First-principles data

Formula  Symmetry  Theory  Remark  Energy of mixing from BaPo and BaTe in the Fm-3m structure [meV/atom]
Ba4PoTe3  Pm-3m  LDA (VWN)  doubtful: it includes the strain energy of another functional's geometry  3.106